When Ba2PtGa in R3m is calculated with r²SCAN+rVV10, the unscreened plasma energy of free electrons is 2.65 eV, the least unscreened plasma energy over polarisations is 1.62 eV, the lowest plasmon is 6.43 eV, the plasmonic quality −ε1/ε2 at 633 nm is 0.65, the sunlight absorbed by an opaque piece is 46 % and the daylight through a 10 nm film is 48 %.
When YScFe4 in F-43m is calculated with r²SCAN, the unscreened plasma energy of free electrons is 3.47 eV, the lowest plasmon is 8.60 eV, the plasmonic quality −ε1/ε2 at 633 nm is 0.17, the sunlight absorbed by an opaque piece is 42 %, the daylight through a 10 nm film is 23 % and the mean interband ε2 from 800 to 2500 nm is 33.
When intermetallic CaCuZn in Pnma is calculated with r²SCAN, the unscreened plasma energy of free electrons is 4.92 eV, the least unscreened plasma energy over polarisations is 4.21 eV, the lowest plasmon is 11.57 eV, the plasmonic quality −ε1/ε2 at 633 nm is 0.69, the sunlight absorbed by an opaque piece is 29 % and the daylight through a 10 nm film is 29 %.
When intermetallic BaPdGa₃ in Cmcm is calculated with r²SCAN, the unscreened plasma energy of free electrons is 3.99 eV, the least unscreened plasma energy over polarisations is 3.44 eV, the lowest plasmon is 11.64 eV, the plasmonic quality −ε1/ε2 at 633 nm is 0.56, the sunlight absorbed by an opaque piece is 38 % and the daylight through a 10 nm film is 33 %.
We ran r²SCAN on intermetallic Fe₂PtAu in P4/mmm and found that its unscreened plasma energy of free electrons is 6.49 eV, its least unscreened plasma energy over polarisations is 5.91 eV, its lowest plasmon is 22.65 eV, its plasmonic quality −ε1/ε2 at 633 nm is 0.42, its sunlight absorbed by an opaque piece is 35 % and its daylight through a 10 nm film is 24 %.
We ran r²SCAN on Sc4SnO in C2/c and found that its unscreened plasma energy of free electrons is 1.01 eV, its least unscreened plasma energy over polarisations is 0.79 eV, its lowest plasmon is 9.59 eV, its sunlight absorbed by an opaque piece is 48 %, its daylight through a 10 nm film is 32 % and its width of hyperbolic range is 0.00 eV.
When intermetallic Ca₂Pt₄Al₃ in Cmce is calculated with r²SCAN, the unscreened plasma energy of free electrons is 3.73 eV, the least unscreened plasma energy over polarisations is 3.58 eV, the lowest plasmon is 13.59 eV, the plasmonic quality −ε1/ε2 at 633 nm is 0.56, the sunlight absorbed by an opaque piece is 36 % and the daylight through a 10 nm film is 33 %.
We ran r²SCAN on intermetallic Mg₂Pd₂Au in C2/m and found that its unscreened plasma energy of free electrons is 6.71 eV, its least unscreened plasma energy over polarisations is 6.16 eV, its plasmonic quality −ε1/ε2 at 633 nm is 0.97, its sunlight absorbed by an opaque piece is 29 %, its daylight through a 10 nm film is 41 % and its width of hyperbolic range is 0.00 eV.
When intermetallic Hf₃NbAl₈ in R3m is calculated with r²SCAN, the unscreened plasma energy of free electrons is 3.26 eV, the lowest plasmon is 17.20 eV, the sunlight absorbed by an opaque piece is 43 %, the daylight through a 10 nm film is 16 %, the width of hyperbolic range is 0.00 eV and the mean interband ε2 from 800 to 2500 nm is 36.
When Y₆SnTe₃Se₂ in C2/m is calculated with r²SCAN+rVV10, the unscreened plasma energy of free electrons is 3.68 eV, the least unscreened plasma energy over polarisations is 3.07 eV, the lowest plasmon is 16.08 eV, the sunlight absorbed by an opaque piece is 55 %, the daylight through a 10 nm film is 51 % and the width of hyperbolic range is 0.00 eV.
When intermetallic IrIn₃Sn in C2/m is calculated with r²SCAN, the unscreened plasma energy of free electrons is 4.60 eV, the least unscreened plasma energy over polarisations is 3.72 eV, the lowest plasmon is 12.29 eV, the plasmonic quality −ε1/ε2 at 633 nm is 0.33, the sunlight absorbed by an opaque piece is 35 % and the daylight through a 10 nm film is 24 %.
We ran r²SCAN on Gd2Pd6Si in R-3m and found that its unscreened plasma energy of free electrons is 4.25 eV, its least unscreened plasma energy over polarisations is 3.47 eV, its lowest plasmon is 10.81 eV, its sunlight absorbed by an opaque piece is 43 %, its daylight through a 10 nm film is 23 % and its width of hyperbolic range is 0.00 eV.